Within DFT-r2SCAN, a (110)-oriented surface of Al3 Cu1 Ir1 Ni1 in P4mm, no. 99 (6.3 Å thick layer) is found to have a density of states within about 0.2 eV of the Fermi level of 0.524 states/eV per atom.

A (11-20)-oriented surface of Cu2 La1 in P6/mmm, no. 191 (4.3 Å thick layer) was studied in DFT-PBEsol, where its density of states within about 0.2 eV of the Fermi level equals 1.013 states/eV per atom.

Within revPBE, a (001)-oriented surface of fcc copper (7.1 Å thick layer) is found to have a density of states within about 0.2 eV of the Fermi level of 0.315 states/eV per atom.

Within DFT-r2SCAN, a (100)-oriented surface of Al3 Cu2 Ir1 in Cmmm, no. 65 (4.2 Å thick layer) is found to have a density of states within about 0.2 eV of the Fermi level of 0.335 states/eV per atom.

A (100)-oriented surface of Co1 Fe1 Pt1 in Imm2, no. 44 (6.6 Å thick layer) was studied in DFT-PBEsol, where its density of states within about 0.2 eV of the Fermi level equals 1.066 states/eV per atom, its spin polarisation near the Fermi level equals -54.80 % and its largest spin moment on one atom equals 2.983 μB.

Within DFT-PBE, a (001) film of NiB (about 9 Å thick) is found to have a density of states within about 0.2 eV of the Fermi level of 0.294 states/eV per atom.

Within revPBE, a (100)-oriented surface of MnP-type nickel monosilicide in Pnma, no. 62 (10.2 Å thick layer) is found to have a density of states within about 0.2 eV of the Fermi level of 0.412 states/eV per atom.

A (100)-oriented surface of Al1 Si1 Y1 in Cmcm, no. 63 (4.0 Å thick layer) was studied in DFT-PBEsol, where its density of states within about 0.2 eV of the Fermi level equals 0.491 states/eV per atom.

Within DFT-PBEsol, Al1 In1 N1 Sb1 in P3m1, no. 156 is found to have a density of states within about 0.2 eV of the Fermi level of 0.228 states/eV per atom.

A (10-10)-oriented surface of Ag1 Li1 in R-3m, no. 166 (5.1 Å thick layer) was studied in DFT-PBEsol, where its density of states within about 0.2 eV of the Fermi level equals 0.361 states/eV per atom.

A (100)-oriented surface of titanium monosilicide (TiSi) in Cmmm, no. 65 (9.0 Å thick layer) was studied in r2SCAN+rVV10, where its density of states within about 0.2 eV of the Fermi level equals 0.738 states/eV per atom.

Within WC, a (0001)-oriented surface of alpha-titanium in P63/mmc, no. 194 (11.5 Å thick layer) is found to have a density of states within about 0.2 eV of the Fermi level of 1.419 states/eV per atom.

Within DFT-PBEsol, a (110)-oriented surface of B2 IrAl (14.8 Å thick layer) is found to have a density of states within about 0.2 eV of the Fermi level of 0.268 states/eV per atom.

A (100)-oriented surface of As1 Ga1 Mo1 in I4mm, no. 107 (8.2 Å thick layer) was studied in DFT-PBEsol, where its density of states within about 0.2 eV of the Fermi level equals 0.628 states/eV per atom.

A 2D sheet of hafnium(IV) telluride (HfTe2) in P-3m1, no. 164 (2-layer stack) was studied in revPBE, where its density of states within about 0.2 eV of the Fermi level equals 0.270 states/eV per atom.

Within DFT-PBEsol, a (010)-oriented surface of C1 Hf1 N2 Ti2 in Imm2, no. 44 (8.7 Å thick layer) is found to have a density of states within about 0.2 eV of the Fermi level of 0.281 states/eV per atom.

A (001)-oriented surface of MnP-type iridium monosilicide in Pnma, no. 62 (12.6 Å thick layer) was studied in WC, where its density of states within about 0.2 eV of the Fermi level equals 0.441 states/eV per atom.

Within r2SCAN+rVV10, a film with its surfaces parallel to the (0001) planes of metallic silver (Ag) (with a thickness of about 7 Å) (remark: doubtful) is found to have a density of states within about 0.2 eV of the Fermi level of 0.291 states/eV per atom.

Heusler LiPd2Ge was studied in WC, where its density of states within about 0.2 eV of the Fermi level equals 0.453 states/eV per atom and its mean Fermi velocity equals 7.079 10⁵ m/s.

ordered Hf0.5Zr0.5C in P4/mmm, no. 123 was studied in DFT-PBE, where its density of states within about 0.2 eV of the Fermi level equals 0.139 states/eV per atom.

A (100)-oriented surface of epsilon-Cu3Sn in Pmmn, no. 59 (4.3 Å thick layer) was studied in PBEsol+D3(BJ), where its density of states within about 0.2 eV of the Fermi level equals 0.510 states/eV per atom.

Pt2 Sn3 in P63/mmc, no. 194 was studied in DFT-PBE, where its density of states within about 0.2 eV of the Fermi level equals 0.332 states/eV per atom.

Within DFT (LDA), the (111) surface of fluorite-type CoSi2 in Fm-3m (12.4 Å film) is found to have a density of states within about 0.2 eV of the Fermi level of 0.538 states/eV per atom.

The (110) surface of PbSn in Pmma (11.8 Å film) was studied in DFT-PBEsol, where its density of states within about 0.2 eV of the Fermi level equals 0.570 states/eV per atom.

The (0001) surface of C40 TaSi2 in P6422 (8.7 Å film) was studied in PW91, where its density of states within about 0.2 eV of the Fermi level equals 0.731 states/eV per atom.

The (110) surface of CrS2 in I-42d (7.2 Å film) was studied in DFT-PBE, where its density of states within about 0.2 eV of the Fermi level equals 0.330 states/eV per atom, its spin polarisation near the Fermi level equals 99.99 % and its largest spin moment on one atom equals 2.269 μB.

The (110) surface of B2 MgAu in Pm-3m (6.9 Å film) was studied in PBE+D3, where its density of states within about 0.2 eV of the Fermi level equals 0.406 states/eV per atom.

Within DFT-PBE, the (010) surface of TaNbC2 in C2/m (4.7 Å film) is found to have a density of states within about 0.2 eV of the Fermi level of 0.590 states/eV per atom.

Within DFT-PBE, Ge2 Sn1 in P3m1, no. 156 is found to have a density of states within about 0.2 eV of the Fermi level of 0.061 states/eV per atom.

A film with its surfaces parallel to the (001) planes of dicopper antimonide (Cu2Sb) (thickness of about 12 Å, with substitution of the outermost Sb by Pb) was studied in DFT-r2SCAN, where its density of states within about 0.2 eV of the Fermi level equals 0.382 states/eV per atom.

Within DFT-PBE, the (010) surface of WMoGe2Si2 in Cmmm (12.1 Å film) is found to have a density of states within about 0.2 eV of the Fermi level of 0.437 states/eV per atom.

Within rVV10, C3 Nb2 Ta1 in P-3m1, no. 164 is found to have a density of states within about 0.2 eV of the Fermi level of 0.344 states/eV per atom.